First-principles data

LAK on r2SCAN geometries run on amorphous InGaZnO_x (In/Ga/Zn molar ratio 3/1/1), In atom (bonded to 5 O; 3.70 Å from the defect) at an O vacancy holding one H (charge -1; as H on metal; the missing O was bonded to 2 In and 2 Zn; nearest metals Zn at 1.9 Å, In at 2.2 Å, In at 2.3 Å, Zn at 2.3 Å and Zn at 3.0 Å) (remark: such values missed their lab check, which had only other elements; a learned potential made the glass; it may ionize in a larger cell; metals trap two of the electrons, and in HSE06 such forms are almost never as stable as charge +1) finished: ¹¹⁵In quadrupolar coupling constant C_Q = 234 MHz
HSE06 on r2SCAN geometries run on amorphous In-Ga-Zn oxide (In:Ga:Zn = 4:1:1), In atom (bonded to 6 O; 3.56 Å from the defect) at an O vacancy (charge +2; the missing O was bonded to 3 In and 2 Zn; nearest metals In at 2.3 Å, Zn at 2.5 Å, In at 2.5 Å, Zn at 2.5 Å and In at 2.6 Å) (remark: such values missed their lab check, which had only other elements; a learned potential made the glass; includes a lasting rearrangement of the glass) finished: ¹¹⁵In quadrupolar coupling constant C_Q = 93 MHz